[PBE+D3] tetragonal CsRbH2 in P4/mmm, #123: energy of mixing from RbH and CsH in the Fm-3m structure = 11.76 meV/atom